Simulation summary

Crystal  Case  Theory  Remark  Result
loss of one H atom from adsorbed CH3CCH to the surface, forming CH3CC* and H*, on Al-terminated RuAl(100)  -  optB88-vdW//rev-vdW-DF2  the same calculation in rev-vdW-DF2 missed its lab check; the program warned about an electronic state  activation barrier from the adsorbed reactant 1.06 eV
H/Si0.5Ge0.5(100)-(2×1) at a coverage of one H on each dimer atom  etch step (*Ge)(*GeH)(*Si)SiF + HF(g) + H2O(g) → (*Ge)(*GeH)SiF2 + *SiH + H2O(g) (HF breaking the Si-Si back bond, with H2O as the proton's relay), silicon atom with starting bonds of 1.61 Å to fluorine, 2.36 Å to silicon and 2.40 and 2.46 Å to germanium, losing the 2.36 Å bond, 1.22 nm² simulation cell  r2SCAN+rVV10  one random arrangement of the alloy  zero-point correction to the activation barrier (from the adsorbed state) -0.05 eV; zero-point correction to the transition-state energy (relative to the separated reactants) 0.11 eV; zero-point correction to the co-adsorption energy of both molecules before reaction 0.16 eV; zero-point correction to the reaction energy (from the separated reactants to the separated products) 0.02 eV